According to BEEF-vdW against the same structure, CaCd3 (Pm-3m) (compare: structure) has a BEEF-vdW excess energy over the more stable structure reported for the trial of 15 meV/atom. According to BEEF-vdW against the same structure, CaBeGe (P4/nmm) (compare: structure) has a BEEF-vdW excess energy over the more stable structure reported for the trial of 48 meV/atom.